Calculated properties

Within DFT (PBEsol), tetragonal UNi2As2 [P4/nmm] is found to have a volume of 15.4 Å³/atom.
Within DFT (r2SCAN), the (101) surface of Mg4Y5Zn [P4/mmm] (10.8 Å film) is found to have a work function of 3.18 eV.
Within TM, a neutral Ga antisite on the As site (GaAs) in orthorhombic GaAl3P3As [Amm2] (32-atom cell) (remark: doubtful: the moment doesn't fit the electron count, so bands are partly filled on this k-mesh) is found to have a calculated gap between filled and empty levels of 0.000 eV.
Within hybrid DFT (HSE06), Lu-site Hf (HfLu) in trigonal LuPdSn [P31m] (1 in 9) is found to have a substitution energy of 0.94 eV.
The (001) face of monoclinic cobalt diselenide [C2/m] (8.0 Å film) was studied in HSE03 (remark: doubtful: it includes the strain energy of another functional's geometry), where its surface energy equals 0.77 J/m2.
Within r²SCAN+rVV10, the (100) surface of SrPb2F6 [Immm] (8.3 Å film) is found to have a surface energy of 0.49 J/m2.
Within r²SCAN+D3(BJ), a freestanding sheet of monoclinic Hf2ZrSnS8 [Pm] (1 layer) is found to have an energy of formation of -1.46 eV/atom.
Within DFT-LDA, tetragonal Ta4Ru5Zn [P4/mmm] (remark: doubtful: it includes the strain energy of another functional's geometry) is found to have an energy of formation of -0.32 eV/atom.
Within vdW-DF-cx, a neutral vacancy on the Pt sublattice (VPt) (site 1 of 3) in monoclinic IrPt3Ge4 [Pm] (32-atom cell) is found to have a density of states within about 0.4 eV of the Fermi level of 0.284 states/eV per atom.
Ge2Si [C2] was studied in HISS, where its calculated band gap equals 1.56 eV.
Within HISS, a neutral Te antisite on the S site (TeS) in a sheet of InGaSTe (36-atom cell) (remark: doubtful) is found to have an electron affinity of 3.89 eV.
The (100) face of monoclinic Ca2Pd6Sb [C2/m] (9.5 Å film) was studied in DFT (r2SCAN), where its surface energy equals 1.17 J/m2.
The (010) face of monoclinic GaAlPSb [Cm] (10.2 Å film) was studied in DFT (r2SCAN), where its surface energy equals 0.57 J/m2.
Within DFT (r2SCAN), a neutral vacancy on the Ta sublattice (VTa) (site 1 of 4) in monoclinic Ta4MoSe10 [Cm] (45-atom cell, from the pure elements) (remark: doubtful: it includes the strain energy of another functional's geometry) is found to have a defect formation energy of 4.47 eV.
A neutral vacancy on the O sublattice (v_O) (4-fold site) in orthorhombic CdVO3 [Pnma] (40-atom cell) was studied in r²SCAN+D3(BJ), where its net spin moment of the cell equals 8 μB and its largest spin moment on one atom equals 0.780 μB.
Pd-site In (InPd) in hexagonal Ag2PdSn [P-6m2] (1 in 9) was studied in DFT (PBEsol) (remark: doubtful), where its density of states within about 0.4 eV of the Fermi level equals 0.456 states/eV per atom.